Q: What does DFT (LDA) give for V2Mg2CaO8 (#160) (remark: doubtful: it includes the strain energy of another functional's geometry)?
A: The Ca3V2O8–Mg3V2O8 mixing energy (R-3m endmembers as reference) is 55.18 meV/atom.

Q: What does hybrid DFT (HSE06) give for V2MgCa2O8 (#166) (remark: doubtful: the cell and its end members may not have kept one structure)?
A: The Ca3V2O8–Mg3V2O8 mixing energy (R-3m endmembers as reference) is 55.91 meV/atom.